Simulation summary

Q: What does r²SCAN give for rhombohedral Eu₃TcO₆ [R3̄]?
A: The states at the Fermi level is 1.09 per eV per atom.

Task: estimate the r²SCAN result for monoclinic Na₂CeTiS₄ [P2/m].
Answer: states at the Fermi level 0.40 per eV per atom

Task: estimate the r²SCAN result for orthorhombic HfRuGe₂ [Pbam].
Answer: states at the Fermi level 0.36 per eV per atom

Task: estimate the r²SCAN result for AuIn8Bi2 [C2/m].
Answer: states at the Fermi level 0.41 per eV per atom

Task: estimate the r²SCAN result for hexagonal SrPd₂Ag₃ [P6/mmm].
Answer: states at the Fermi level 0.29 per eV per atom

Task: estimate the r²SCAN+rVV10 result for ScSnTe3 [P21/m].
Answer: states at the Fermi level 0.55 per eV per atom

Q: What does r²SCAN give for monoclinic Tm₂Mo₂C₃ [C2/m]?
A: The states at the Fermi level is 0.33 per eV per atom.

Task: estimate the r²SCAN result for Ca2Zn4In3Al [P-4m2].
Answer: states at the Fermi level 0.36 per eV per atom

Task: estimate the r²SCAN result for tetragonal AuSi₂As₄ [I4̄2m].
Answer: states at the Fermi level 0.42 per eV per atom

Task: estimate the r²SCAN result for orthorhombic SrRhSn₄ [Cmcm].
Answer: states at the Fermi level 0.41 per eV per atom

Task: estimate the r²SCAN result for orthorhombic Ta₆Ru₅Pt [Immm].
Answer: states at the Fermi level 0.82 per eV per atom

Q: What does r²SCAN give for tetragonal Zr₃VPt₁₂ [P4/mmm]?
A: The states at the Fermi level is 0.30 per eV per atom.

Task: estimate the r²SCAN result for rhombohedral Zn₄TlP₃ [R3̄m].
Answer: states at the Fermi level 0.066 per eV per atom

Task: estimate the r²SCAN+rVV10 result for orthorhombic NiIr₂Se₅ [Cmcm].
Answer: states at the Fermi level 0.48 per eV per atom

Q: What does r²SCAN give for CrMn2Zn [P4/mmm]?
A: The states at the Fermi level is 0.51 per eV per atom.

Task: estimate the r²SCAN result for monoclinic Ba₂Ag₂Ga₃ [C2/m].
Answer: states at the Fermi level 0.52 per eV per atom

Task: estimate the r²SCAN result for orthorhombic Ca₂InSi₂ [Cmmm].
Answer: states at the Fermi level 0.35 per eV per atom

Q: What does r²SCAN give for tetragonal Ca₂Pt₄ZnGa₃ [P4̄m2]?
A: The states at the Fermi level is 0.35 per eV per atom.

Task: estimate the r²SCAN result for tetragonal Rb₄Ag₃F₁₀ [I4/mmm].
Answer: states at the Fermi level 0.24 per eV per atom

Q: What does r²SCAN give for cubic LiEu₄B₃N₆ [Im3̄m]?
A: The states at the Fermi level is 0.10 per eV per atom.

Q: What does r²SCAN give for Sc4SiAsS2 [P2/m]?
A: The states at the Fermi level is 0.23 per eV per atom.

Task: estimate the r²SCAN result for tetragonal V₂Pd₃ [I4/mmm].
Answer: states at the Fermi level 1.06 per eV per atom

Task: estimate the r²SCAN result for monoclinic Mo₂NiRh₆ [C2/m].
Answer: states at the Fermi level 0.95 per eV per atom

Q: What does r²SCAN+rVV10 give for orthorhombic Eu₅Cd₂Sb₅F [Cmcm]?
A: The states at the Fermi level is 0.33 per eV per atom.

Q: What does r²SCAN give for hexagonal GeNb₄Se₈ [P6₃/mmc]?
A: The states at the Fermi level is 0.35 per eV per atom.

Q: What does r²SCAN give for BaSc2S3 [P-3m1]?
A: The states at the Fermi level is 0.45 per eV per atom.

Q: What does r²SCAN give for ReBe22 [Fd-3m]?
A: The states at the Fermi level is 0.15 per eV per atom.

Q: What does r²SCAN give for tetragonal Ca₂MgAu₃Ga₄ [P4̄m2]?
A: The states at the Fermi level is 0.45 per eV per atom.

Q: What does r²SCAN give for cubic Au₄SnSb₃ [Pm3̄m]?
A: The states at the Fermi level is 0.42 per eV per atom.

Task: estimate the r²SCAN result for tetragonal SrPdCuSb₂ [P4/nmm].
Answer: states at the Fermi level 0.38 per eV per atom

Q: What does r²SCAN give for tetragonal Pr₂Pt₂In [P4/mbm]?
A: The states at the Fermi level is 0.61 per eV per atom.

Q: What does r²SCAN+U+rVV10 give for trigonal V₃ICl₇ [P3m1]?
A: The states at the Fermi level is 0.31 per eV per atom.